First-principles data

r²SCAN gives Ba2YBiO6 (space group R-3) a formation energy of -2.67 eV atom⁻¹.

r²SCAN+rVV10 gives Nb6C3P2Cl2 (space group #164) a formation energy of -1.03 eV atom⁻¹.